[r2SCAN meta-GGA] BaEuFe₂O₅ in P4/mmm: misfit strain for the best symmetry-preserving match to Fe(001) = 3.0 %, smallest commensurate supercell area on Fe(001) with at most 2% strain = 140 Å², misfit strain for the best simple symmetry-preserving match to Fe(001) = 3.0 %, lattice mismatch strain with Fe(001) at the best simple match = 3.0 %